r2SCAN gives the (010) surface of CaPdNiAl5 in Imm2 (10.9 Å film) a mean distance to the closest neighbouring atom of 2.499 Å, a film thickness measured between the outermost atomic centers of 9.918 Å and a shortest nearest-neighbor distance of 2.272 Å.
PBEsol predicts that the (100) surface of Nb5Fe in Cmmm (6.8 Å film) has a mean distance to the closest neighbouring atom of 2.680 Å, a film thickness measured between the outermost atomic centers of 4.665 Å and a shortest nearest-neighbor distance of 2.515 Å.